Computed values

Formula  Space group  Case  Theory  Remark  Result
the gas-phase dissociation PhPO3H2 → C6H6O2P (SMILES O=[P](O)c1ccccc1) + OH  -  parent molecule: phenylphosphonic acid  B2GP-PLYP-D3(BJ)//ωB97X-D3(BJ)  not checked against measurements  bond dissociation energy (BDE) at 0 K 4.98 eV
CH3C(CH)CH3(ads) → CH3C(C)CH3(ads) + H(ads) on the Mo(110) surface  -  -  r2SCAN+rVV10//rev-vdW-DF2  the same calculation in rev-vdW-DF2 missed its lab check  barrier height from the adsorbed reactant to the transition state 0.46 eV
anatase O2Ti  I41/amd, no. 141  (Al(Ti) + V(O)) complex, charge +2, spin 1/2, about C1 symmetry, nucleus: Al with 5 O at 1.77 to 1.86 Å, part of the defect, 5.69 Å from the atom with the most spin  HSE  the defect's images may have set the spin's place; the isotropic part lacks core polarization  isotropic ²⁷Al HFCC -0.16 MHz; axial part b of the aluminum-27 hyperfine interaction (A∥ = A_iso + 2b) 0.09 MHz
low-cristobalite SiO2(101) carrying 4.9 single silanol (≡Si–OH) sites per nm²  -  etch step (*O)3Sn(OH) + HF(g) → (*O)3SnF + H2O(g) (HF replacing OH; Sn in place of the reacting Si atom), 1.63 nm² cell  rev-vdW-DF2//r2SCAN+rVV10  not checked against measurements; a lower adsorbed state, with the proton already passed, may exist  binding energy of the reactant to the surface (negative if bound) -0.61 eV
the gas-phase dissociative ionization e⁻ + InMe2F → InMeF⁺ + CH3 + 2 e⁻  -  -  ωB97M-V//ωB97X-D3(BJ)  not checked against measurements  thermochemical reaction threshold ΔE(0 K) 9.85 eV
clean NiSi(010) slab (Miller indices referred to the Pnma cell with b shortest)  -  S atom (in C2H5S; bonded to C, and to 2 Si of the surface) of reacted EtSH (split into C2H5S (on Si) and H (on Si)), coverage 0.89 per nm²  RPBE ΔSCF on r2SCAN+rVV10 geometries  its lab check passed, but had no case like this; the thin slab distorts; the surface is metastable, as it has a lower form; other products may be lower  binding energy Eb of the sulfur 2p3/2 level with respect to the Fermi energy after calibration to one experimental line 162.77 eV
the reaction Ru(EtCp)(dmpd)* + O* → Ru(dmpd)* + cyclo[C(CH2CH3)(O)CHCHCHCH]* on Ru(10-15)  -  dmpd: 2,4-dimethylpentadienyl  rev-vdW-DF2  this method missed its lab check; the saddle is only one stage's, and another may be higher; a lower path, on which other bonds change too, may exist; the barrier may be far too high, as the path may not begin at the reactant's lowest pose; DFT didn't follow the whole path  E_act vs. separately adsorbed reactants 2.69 eV
pair of neutral K and Ni atoms in vacuum  -  lowest electronic state found, head-on collision, by centre-of-mass energy  scalar-relativistic PBE0  not checked against measurements  r_min at 1 eV 1.831 angstrom; r_min at 3 eV 1.609 angstrom; r_min at 10 eV 1.378 angstrom; r_min at 30 eV 1.160 angstrom; r_min at 100 eV 0.904 angstrom; r_min at 300 eV 0.696 angstrom